DFT results

| Formula | Case | Functional | Acceptor transition level of the defect above the valence band maximum (HSE06) [eV] |
|---|---|---|---|
| half-Heusler LiMgN | Al<sub>Mg</sub> | HSE06 | 3.53 |